Simulation summary

Calculations on La2AuSi [P21/m] with DFT (r2SCAN) yield a real relative permittivity (n² − k²) at 633 nm of 1.2 and an Im(ε) at 633 nm of 19. Calculations on Zr6FeZn2 [P-62m] with DFT (r2SCAN) yield a real relative permittivity (n² − k²) at 633 nm of 0.11 and an Im(ε) at 633 nm of 21. Calculations on W$_{3}$MoCr$_{4}$ [P4/mmm] with DFT (r2SCAN) yield a real relative permittivity (n² − k²) at 633 nm of 7.7 and an Im(ε) at 633 nm of 31. Calculations on Ca$_{2}$Au$_{4}$Al$_{3}$Ge [P-4m2] with DFT (r2SCAN) yield a real relative permittivity (n² − k²) at 633 nm of -17 and an Im(ε) at 633 nm of 15. With DFT (r2SCAN), we obtain for Ag$_{4}$AuZn [Amm2] a real relative permittivity (n² − k²) at 633 nm of -21 and an Im(ε) at 633 nm of 5.9. Calculations on Y$_{2}$Zr$_{3}$Si$_{4}$ [P2$_{1}$/c] with DFT (r2SCAN) yield a real relative permittivity (n² − k²) at 633 nm of 5.3 and an Im(ε) at 633 nm of 16. With DFT (r2SCAN), we obtain for Nb4GaC2N [P-6m2] a real relative permittivity (n² − k²) at 633 nm of 5.7 and an Im(ε) at 633 nm of 20. Calculations on Hf4SiN3 [P63/mmc] with DFT (r2SCAN) yield a real relative permittivity (n² − k²) at 633 nm of -11 and an Im(ε) at 633 nm of 24.